Simulation summary

- Hf4PdAg (Cmmm): r2SCAN+SOC formation energy per atom -0.3 eV atom⁻¹